DFT results

HSE06 ΔSCF on r2SCAN+rVV10 geometries gives a C atom (in C2H5Al; bonded to 2 H, C and Al) of the adsorbed product of the step O-H* + O-AlEt2* → (O)2AlEt* + C2H6 (earlier: AlEt3 monomer binds at O-H and loses Et as C2H6) on α-Al₂O₃ (0001) (hydroxylated, bridging OH: 15.3 nm⁻²) (adsorbed at a surface density of 0.73 × 10¹⁴ per cm²) (remark: not checked against measurements; the product may have lower forms) a C 1s binding energy minus that of C with bonds to 2 H, C and Al in triethylaluminium vapour of -1.23 eV.
r2SCAN+rVV10 predicts that Si(OH)(OtBu)3 adsorbed on α-cristobalite SiO2(101) with 4.9 single silanols per nm² (associative (non-dissociative) adsorption at 0.61 nm⁻²) (remark: this method missed its lab check) has an adsorption energy, defined as E(adsorbate/surface) − E(surface) − E(free adsorbate) of -1.54 eV.
transition-state theory on HSE06-D3(BJ)//r2SCAN+rVV10 gives the reaction O-H* + MoO2Cl2 → O-MoO2Cl* + HCl at a full inhibitor layer of (dimethylamino)trimethylsilane (bound by SiMe3(NMe2) + H* → SiC3H9* + C2H7N; 2.7 per nm²), less one molecule per cell, on amorphous WO3 with 4.1 OH per nm² (a model of tungsten's native oxide) (1.46 nm² cell, gas at 10 Pa) (remark: not checked against measurements; one patch of a glass that a learned potential made; with estimated vibrations) a log10(r_net / s⁻¹) per site at 250 °C, competing reactions neglected of -7.6, a log10(r_net / s⁻¹) per site at 400 °C, competing reactions neglected of -6.1 and a log10(r_net / s⁻¹) per site at 550 °C, competing reactions neglected of -5.2.
DFT-r2SCAN gives monoclinic HfO₂ of space group P21/c doped with La (6.25% of cation sites) and Y (6.25% of cation sites), compensated by vacancies on 3.12% of O sites (fully relaxed, single Hf₂₈La₂Y₂O₆₂ SQS) (remark: not checked against measurements) an ε_∞ (mean) of 4.48.
r2SCAN-D4//ωB97X-D3(BJ) predicts that the gas-phase electron-impact dissociative ionization e + P(OH)₃ → P(OH)₂⁺ + OH + 2e (remark: not checked against measurements) has a thermochemical threshold E_th(0 K) of 11.57 eV.
LAK on r2SCAN geometries gives a Ga atom (bonded to 4 O at 1.81 to 1.94 Å) in amorphous InGaZnO4 (cooled at 270 K/ps) (defect-free, quenched sample 5) (remark: such values missed their lab check; a learned potential made the glass) a nuclear quadrupole coupling constant C_Q of ⁷¹Ga of -24.5 MHz.
transition-state theory on optB88-vdW//r2SCAN+rVV10 predicts that the reaction O-H* + Mo(NtBu)2(NMe2)2 → O-Mo(NtBu)2(NMe2)* + HNMe2 (Mo(NtBu)2(NMe2)2 = bis(tert-butylimido)bis(dimethylamido)molybdenum) on amorphous MoO₃ slab with a surface OH density of 4.1 per nm², modeling the native oxide on molybdenum (10 Pa gas pressure, 1.46 nm² cell) (remark: r2SCAN+rVV10 missed its lab check on sticking probabilities; an electron probably moves on adsorption; an upper limit; its electronic state is in doubt; no saddle was found; one patch of a glass that a learned potential made; the adsorbed molecule is an ion) has a log10(r_net / s⁻¹) per site at 150 °C, competing reactions neglected of 4.2, a log10(r_net / s⁻¹) per site at 250 °C, competing reactions neglected of 4.1, a log10(r_net / s⁻¹) per site at 350 °C, competing reactions neglected of 4.1 and a log10(r_net / s⁻¹) per site at 450 °C, competing reactions neglected of 4.0.
DFT-PBEsol gives the close-packed ledge of type A, with a fourfold microfacet, on (111)-oriented surfaces of copper (space group Fm-3m, #225) (unreconstructed, monatomic step, from vicinal (112), terrace width 5.8 Å) (remark: the same calculation in r2SCAN+rVV10 missed its lab check) a step formation energy E_step per unit cell along the step of 313 meV and a step formation energy β per unit length of 123.9 meV/Å.
r2SCAN+rVV10 gives one tungsten atom adsorbed on the bare (001) face of β-phase Mo₂N (without surface reaction) (remark: this method missed its lab check; rests on an intact structure that is metastable against reacting with the surface; the slab's magnetism may be an artefact) a binding energy relative to the free atom (positive = bound) of 5.32 eV.
optB88-vdW//r2SCAN+rVV10 gives the reaction [C4H7O]* + HfCl4 → Cl* + [C4H7O]HfCl3* at a full inhibitor layer of butanal (bound by butanal → C4H7O* + ½ H2; 5.9 per nm²) on Mo (110), bare (surface cell area 1.54 nm²) (remark: not checked against measurements) an energy of the adsorbed products relative to the separated reactants of 0.08 eV.
r2SCAN+rVV10 gives F-substituted a-HfO₂, 5.0 of the initial 6.7 OH per nm² exchanged for F (1.20 nm² supercell) (remark: a rebuilt layer, which a real surface needn't reach; from a provisional projection; one patch of a glass that a learned potential made) a baseline mean ICOHP per surviving Hf–O back bond, prior to modification, surface Hf that goes on to bond 1 added F of -4.24 eV and a mean ICOHP per intact Hf–O back bond in the modified surface, surface Hf carrying 1 added F of -4.44 eV.
CCSD(T)//PBE0-D3(BJ) predicts that the gas-phase reaction Cd(NEt2)2 → Cd(NEt2) + NEt2 (remark: not checked against measurements; a large T1 diagnostic; the program warned about an electronic state) has a bond-breaking enthalpy at 298 K of 257.0 kJ/mol.
r2SCAN+rVV10 gives t-HfO₂:Ca (P42/nmc) with 3.12% Ca on the cation sublattice and 1.56% charge-compensating V_O on the O sublattice (coherent with the (111) plane of the polar phase at +1% biaxial strain, in its own most stable orientation, one SQS supercell (Hf₃₁CaO₆₃)) (remark: not checked against measurements; the tetragonal cell is distorted, and is tetragonal only on average) a pseudocubic short-axis length of 5.059 Å, an intermediate-length cell edge in the pseudocubic setting of 5.092 Å and a longest pseudocubic lattice parameter of 5.173 Å.
HSE06-D3(BJ)//r2SCAN+rVV10 gives the reaction Si2H6(g) → Si2H5* + H* (dissociative adsorption) at the two atoms of one dimer (bare Ge and bare Ge) on otherwise Cl-covered Ge(001)-2×1 (2.56 nm² cell) (remark: not checked against measurements) an energy of adsorption before reaction, with negative values for bound states of -1.09 eV and an energy of reaction, from isolated reactants to product of -1.93 eV.
HSE06-D3(BJ)//r2SCAN+rVV10 gives the etch step (*Si)2(*SiH)SiH + HCl(g) → (*Si)2SiHCl + *SiH2 (HCl breaking the Si-Si dimer bond; doped with P; P in place of a subsurface Si, two bonds from the site) on H-Si(100) surface (2×1, 1 H on each dimer atom) (cell area 1.18 nm²) (remark: a state is metallic, and so sensitive to the k-mesh; its electronic state is in doubt; its k-points omit Γ, so the gap may be too wide) a calculated band gap of the thin slab before the reaction step, including surface states of 0.00 eV.
harmonic transition-state theory on optB88-vdW//rev-vdW-DF2 predicts that the reaction Ti(NH)Br3* → Ti(HBr)NBr2* on N/Ti-terminated TiN(100) (remark: the same calculation in rev-vdW-DF2 missed its lab check on barriers) has a log10(k_1/s⁻¹), forward step, T = 200 °C of -12.7, a log10(k_1/s⁻¹), forward step, T = 300 °C of -7.9 and a log10(k_1/s⁻¹), forward step, T = 400 °C of -4.6.
DFT-r2SCAN predicts that a Mg_Zr center in monoclinic zirconium oxide (space group P2₁/c, #14) (q = -2) has a Mg self-force constant along the softest principal axis of 6.1 eV/Å², an intermediate principal value of the onsite force-constant tensor Φ_ii of the magnesium atom of 7.2 eV/Å² and a maximum principal value of the onsite force-constant tensor Φ_ii of the magnesium atom of 8.9 eV/Å².
DFT (LDA) gives TiO₂ in its anatase form ((100) film at -1% biaxial strain, space group Imma, the ideal anatase cell's axes) (remark: the same calculation in PBEsol on the r2SCAN+rVV10 structure missed its lab check) a high-frequency dielectric constant along a of 6.80, a high-frequency relative permittivity ε_∞ in the b direction of 7.01 and a c-axis electronic dielectric constant of 6.26.
HSE06 + Boltzmann transport with a constant mean free path gives AlPd₂Sr₂ (space group Fdd2, #43) (r2SCAN-optimized geometry with lattice parameters c < a < b) (remark: the same calculation in r2SCAN missed its lab check; the mean Hall coefficient's sign depends on the scattering that is assumed) a low-field ordinary Hall constant at 295 K for a field applied along the a direction (positive if hole-like) of -4.29 ×10⁻¹⁰ m³/C, an ordinary R_H (B ∥ b, B → 0, 295 K) of 0.207 ×10⁻¹⁰ m³/C, an ordinary Hall coefficient R_0 in the low-field limit (T = 295 K, H ∥ c, negative for electrons) of -0.453 ×10⁻¹⁰ m³/C and a 295 K ordinary Hall coeff. (low field, avg. over directions, − for electrons, + for holes) of -1.51 ×10⁻¹⁰ m³/C.
r2SCAN+rVV10 predicts that an isolated MgO(100) slab of 8 cation planes built from the B1 (Fm-3m) phase (2×2 supercell, 1 H₂O adsorbed on each surface per 35 Å² cell) (remark: not checked against measurements) has a surface stress f along the 5.92 Å cell axis (f > 0 for tension) of 2.95 N/m, a tension-positive surface stress at right angles to the cell's 5.92 Å side of 2.97 N/m and a shear surface stress along the 5.92 Å cell edge (absolute value) of 0.02 N/m.
HSE06 on r2SCAN geometries gives a Zn atom (bonded to 4 O at 1.95 to 2.10 Å) in amorphous In-Ga-Zn oxide (In:Ga:Zn = 5:1:6) (defect-free, quenched sample 2) (remark: such values missed their lab check; a learned potential made the glass) a ⁶⁷Zn quadrupole coupling constant (C_Q) of -22.3 MHz.
r2SCAN + transition-state theory gives missing oxygen atom in amorphous In-Ga-Zn oxide with In, Ga and Zn in the atomic ratio 4:1:1 (simulation cell of 174 atoms, sample ID 4) (remark: a learned potential made the glass; not checked against measurements; corrected for the glass's own relaxation) a log10 of the defect diffusivity in cm²/s, charge +2, 100 °C of -16.8, a log10 of the defect diffusivity in cm²/s, charge +2, 200 °C of -13.4, a log10 of the defect diffusivity in cm²/s, charge +2, 300 °C of -11.2 and a log10 of the defect diffusivity in cm²/s, charge +2, 400 °C of -9.7.
DFT-PBEsol predicts that an Er_Al center in aluminum nitride (charge-neutral) has a distance between Er and its 3 nearest N neighbours of 2.12 Å, a k_stretch(Er–N) for the 3 nearest N atoms of 13.0 eV/Å², a separation between erbium and its 4th closest neighboring nitrogen atom of 2.17 Å and an Er–N stretching force constant for the 4th nearest N atom of 9.9 eV/Å².
a collision-limit estimate on r2SCAN-D4//PBE0-D3(BJ) with Lindemann falloff gives the gas-phase reaction CH2CCO → CH2C + CO (remark: not checked against measurements) a common logarithm of an upper bound to k in s⁻¹ at 300 °C, N₂ bath gas at 100 Pa of -7.2.